First-principles data

Cu [Fm-3m], suspended (111)-oriented film, 1.24 nm in thickness,, 6 atomic layers, with 9 Cl atoms/nm² adsorbed in an ordered layer on the top face by PBEsol on rescaled r2SCAN geometries -> Fermi-level DOS normalized per conductor atom 0.341 states/(eV atom)
Sn(NMe2)4 adsorbed on bare GaAs(110), coverage 0.74 per nm², intact by ωB97M-V//r2SCAN+rVV10 (remark: the same calculation in r2SCAN+rVV10 missed its lab check; partly dissociated, with a bond stretched by over 18%) -> adsorbate binding energy Eb (more negative = stronger binding) -2.21 eV
Mo2C [Pbcn], Zn diffusing by the vacancy mechanism, on Mo's site, paired with a vacancy of Mo, axes a < c < b by PBEsol on r2SCAN geometries (remark: not checked against measurements; activation energies built on it missed their lab check) -> migration energy along [001] 2.87 eV, upper bound on the 3D migration barrier 2.94 eV, maximum saddle-point energy of the dopant-moving jumps, with the lowest dopant–vacancy pair as zero 2.76 eV
gaseous TeBr, name: tellurium monobromide by binary-encounter-Bethe (BEB) theory on G0W0 levels//ωB97X-D3(BJ) (remark: not checked against measurements) -> Maxwellian electron-impact ionization rate coefficient at Te = 2 eV 7.2e-16 m³/s, Maxwellian electron-impact ionization rate coefficient at Te = 3 eV 4.5e-15 m³/s, Maxwellian electron-impact ionization rate coefficient at Te = 5 eV 2.3e-14 m³/s, Maxwellian electron-impact ionization rate coefficient at Te = 10 eV 9.5e-14 m³/s
an As dangling bond (backed by one Al, one Ga and one In) near the interface of Al2O3 on As-terminated In0.5Ga0.5As(001), 1.1 Å into the In0.5Ga0.5As from interface 1, the upper As-terminated (001) face of In0.5Ga0.5As against Al2O3, total charge 0, reaction: As-H + H′2 → As-H′ + HH′ by r2SCAN (remark: one path at one site in one model; an end point may not be fully relaxed; not checked against measurements) -> initial state (IS) energy with the noninteracting neutral passivated defect and H2 gas molecule as the reference 0.52 eV
amorphous In-Ga-Zn oxide (In:Ga:Zn = 2:1:3), Zn atom (bonded to 4 O at 1.87 to 2.08 Å), defect-free, quenched sample 4 by HSE06 on r2SCAN geometries (remark: such values missed their lab check; a learned potential made the glass; the sign means little, as η is near 1) -> C_Q(⁶⁷Zn) -27.9 MHz
slab model of the monoclinic Hf0.5Zr0.5O2 (001) surface (P21/c, free-standing, 6 cation layers), Hf and Zr in alternate planes, 2×1 cell, bare, doped with 2 In for Hf and 1 O vacancy per 53 Å² cell, dopants in the second cation layer at the face with the lower vacuum level before doping by LDA on r2SCAN+rVV10 geometries (remark: the same calculation in r2SCAN+rVV10 missed its lab check; includes a lasting rearrangement of the host) -> ΔE_seg(In) relative to the middle of the film, < 0 if favorable -0.204 eV per In
monoclinic HfO2(010) sandwiched between Pt(111) electrodes, O atom (bonded to 4 Hf at 2.14 to 2.25 Å; 3.6 Å from the defect's centre; 4.2 Å into the monoclinic HfO2(010) from the electrode's outer plane) at F on O's site (2.4 Å into the monoclinic HfO2(010) from the electrode's outer plane) in a stack by r2SCAN (remark: one small model of the interface) -> ground-state Bader charge of O -1.35 e, number of extra electrons on the core-ionised atom in bands within approximately 1 eV of the Fermi level 0.00
O2 molecule at an interstitial site in amorphous InGaZnO with an In:Ga:Zn ratio of 1:1:2, Fermi level at the conduction band minimum, against O2 gas by HISS (remark: a learned potential made the glass; not checked against measurements, and a related check on crystals missed; without dispersion) -> standard deviation σ of ΔEf(q = -2) over sites adjoining voids 0.59 eV
BN [F-43m], Zn migration by the vacancy mechanism, path: the lowest for long-range travel, on B's site, paired with a vacancy of B, charge -4 by PBEsol (remark: the pair may not be bound; not checked against measurements) -> lowest principal value of the migration dipole tensor, P_saddle − ⟨P_ground⟩ with the ground state averaged over its orientations (positive when it dilates the lattice) -8.3 eV, ΔP2 (ΔP1 ≤ ΔP2 ≤ ΔP3), principal values of the saddle-point elastic dipole minus the orientation-averaged ground-state dipole, positive = expansive -2.5 eV, maximum eigenvalue of the elastic dipole difference P_saddle − ⟨Pgs⟩, with ⟨ ⟩ the average over orientations (positive = expansive) 14.4 eV
amorphous In-Ga oxide (In:Ga = 3:1), O atom (neighbours Ga at 1.91 Å (which has 4 O), Ga at 2.07 Å (5 O), In at 2.23 Å (5 O), In at 2.24 Å (7 O)), defect-free, quenched sample 5, 1 eV broadening, energy scale calibrated to ZnO's measured peak by r2SCAN with a full core hole (remark: not checked against measurements; a learned potential made the glass) -> O K-edge absorption cross section at the 1st of 3 peaks 1.39 Mb, O K-edge absorption cross section at the 2nd of 3 peaks 0.64 Mb, oxygen K-edge X-ray absorption cross section at peak 3 of 3 0.70 Mb
the reaction HCOOH* → CHOH* + O* on Ru(0001) precovered with 5.9 O per nm², 1.02 nm² cell by harmonic transition-state theory on rev-vdW-DF2 (remark: this method missed its lab check on clean surfaces' barriers; the barrier may be too high, as the path starts above the reactants' lowest state) -> log10 kf(200 °C) in s⁻¹ -0.2, log10 kf(300 °C) in s⁻¹ 2.0, log10 kf(400 °C) in s⁻¹ 3.5, common logarithm of the rate constant of the back reaction in s⁻¹ per site, at 300 °C and unit coverages 5.2
Y–O bond cleavage in Y(OH)2(H2O)-OY(OH)2(H2O) (a cluster model of Y2O3) by H2O2 in aqueous solution with the reagent's O–O bond left intact, 3 further explicit waters, etchant at 1 mol/L, a path on which the metal first binds the new group by ωB97M-V/SMD//B3LYP-D4 (remark: this method missed its lab check; the metal has fewer neighbors than in many solids, so may react far more easily than its film; the metal may hold too few waters; ωB97M-V's barriers on metals are below measured ones; forms with a further bridge, which can be much lower, were left out) -> ΔG‡ at 25 °C (maximum rise in G from the reactants or any prior on- or off-path minimum) 48.3 kJ mol⁻¹, log10 k (Eyring, per bond, k in s⁻¹, 25 °C, 1 M etchant) 4.3
amorphous In-Ga-Zn oxide (In:Ga:Zn = 1:4:1), O atom (neighbours Ga at 1.80 Å (which has 4 O), Zn at 1.89 Å (4 O), In at 2.19 Å (6 O); 3.69 Å from the defect) at interstitial H (charge -1; as H on metal; nearest metals Zn at 1.7 Å, In at 1.8 Å, Ga at 2.8 Å, Ga at 2.9 Å and Ga at 3.4 Å) by HSE06 ΔSCF on r2SCAN geometries (remark: not checked against measurements; a learned potential made the glass; usually not the lowest form at this charge; without the cell's charged background, about 0.2 eV higher per unit of positive charge) -> ΔEB(O 1s) with respect to the pristine-film O average -0.71 eV
adsorbate-free Si(111)-2×2 surface with adatoms, band of the Si-B stretch of BH3 bonded to Si (one mode per cell) at the reacting site after the step B2H6(g) → BH3* + BH3(g) (at an adatom and the nearest rest atom (bare Si and bare Si)), 1.5 nm² cell by r2SCAN+rVV10 (remark: not checked against measurements; the product may have lower forms) -> surface-normal component of the infrared intensity per cell 2.5 km/mol
bare wurtzite ZnO(10-10), C atom (in C3H7O; bonded to H, O and 2 C) of the adsorbed product of the step Ti(OiPr)4 → Ti(OiPr)3* + OiPr*, coverage 0.75 per nm² by r2SCAN+rVV10 (remark: the product may have lower forms) -> carbon–hydrogen bond length 1.10 Å, carbon–oxygen bond length 1.43 Å, bond length d(C-C) 1.52 Å, z − z(top heavy atom of the adsorbate-free surface) 2.3 Å
OH-terminated anatase TiO2(001) (4.7 terminal OH nm⁻²), C atom (bonded to 2 H, C and S) of intact adsorbed HexSH, coverage 0.78 per nm² by HSE06 ΔSCF on r2SCAN+rVV10 geometries (remark: its lab check passed, but had no case like this; the real surface's full reconstruction is left out) -> C 1s core ionization energy (relative to the vacuum level of the surface with no adsorbate, calibrated using one experimental peak) 290.98 eV
vacancy on the C site near the interface of SiO2 on the polar faces of 4H-polytype SiC, model 3, 1.2 Å into the 4H-SiC from interface 1, the Si face, (0001), of 4H-SiC against SiO2, at a site bonded to 4 Si by HSE06 (remark: one site in one model) -> net spin magnetic moment in charge state -2 0.00 μB, minimum Si–Si distance across the vacancy (q = -2) 2.43 Å
4-atom bismuth nucleus on the surface of monolayer MoSe2, lowest heaped or upright form by r2SCAN+rVV10 -> minimum intra-cluster Bi-Bi bond length 2.98 Å, shortest interatomic distance to Se in the surface 3.81 Å, overall charge state of the cluster from Bader charge analysis 0.16 e, μ_spin(cluster), Hirshfeld 0.0 μB, cluster–support adhesion energy, E_adh (gas-phase cluster fixed in the adsorbed geometry as reference, positive for binding) 0.73 eV
In-Zn-O in the amorphous phase (In:Zn at. ratio 1:3), O atom (bonded to 1 In and 3 Zn; 3.55 Å from the defect) at an O vacancy (charge 0; the missing O was bonded to 2 In and 1 Zn; nearest metals Zn at 1.2 Å, In at 1.9 Å, In at 2.1 Å, Zn at 3.2 Å and Zn at 3.4 Å) by r2SCAN (remark: such values missed their lab check; a learned potential made the glass; the sign means little, as η is near 1) -> ¹⁷O quadrupolar coupling constant C_Q -2.02 MHz, ηQ 1
gaseous Ni(CO)(PMe3), name: carbonyl(trimethylphosphine)nickel by binary-encounter-Bethe (BEB) theory on G0W0 levels//ωB97X-D3(BJ) (remark: not checked against measurements) -> 8 eV total electron ionisation (EI) cross-section 0.679 Å², 10 eV total electron ionisation (EI) cross-section 1.52 Å², 12 eV total electron ionisation (EI) cross-section 2.48 Å², 15 eV total electron ionisation (EI) cross-section 4.28 Å², 20 eV total electron ionisation (EI) cross-section 8.75 Å², 30 eV total electron ionisation (EI) cross-section 15.3 Å²
TiSi2 [Cmcm], C_i migration by r2SCAN+rVV10 on rescaled r2SCAN geometries (remark: not checked against measurements) -> activation energy for migration along [001] neglecting zero-point energy 1.71 eV, diffusion barrier along [001] with r2SCAN zero-point correction 1.67 eV
the reaction Co(iPr-amd)2(g) + 12 H2O2(g) → Co(s) + 12 CO2(g) + 4 HCN(g) + 27 H2(g), iPr-amd: N,N'-diisopropylacetamidinate by r2SCAN+rVV10//rev-vdW-DF2 (remark: this method missed its lab check, putting depositions too far uphill) -> E_elec(products) − E_elec(reactants) -17.90 eV, reaction Gibbs energy at 200 °C with all gaseous species at partial pressures of 1 bar -41.52 eV, reaction Gibbs energy at 300 °C with all gaseous species at partial pressures of 1 bar -45.27 eV, reaction Gibbs energy at 400 °C with all gaseous species at partial pressures of 1 bar -49.05 eV
reaction Ir(hfac)(CO)2(g) + 2 HCOOH(g) → Ir(s) + CF3CHO(g) + 7 CO(g) + 1/2 H2(g) + 3 HF(g), hfac: hexafluoroacetylacetonate by r2SCAN+rVV10//rev-vdW-DF2 (remark: this method missed its lab check, putting depositions too far uphill) -> E_elec(products) − E_elec(reactants) 6.64 eV, reaction Gibbs energy at 200 °C with all gaseous species at partial pressures of 1 bar -0.36 eV, reaction Gibbs energy at 300 °C with all gaseous species at partial pressures of 1 bar -1.67 eV, reaction Gibbs energy at 400 °C with all gaseous species at partial pressures of 1 bar -2.97 eV